Simulation summary

Formula; Space group; System; Theory; Remark; e²qQ/h (⁹¹Zr) [MHz]
monoclinic zirconium dioxide; P2_1/c; Va_O–Va_O center, charge +1, spin 1/2, on the O site with 4 Zr at a mean 2.21 Å and the O site with 3 Zr at a mean 2.09 Å, about C1 symmetry, nucleus: Zr with 6 O at 2.03 to 2.26 Å, with the most spin; DD-PBE0 on HSE06 geometries; not checked against measurements; -54.8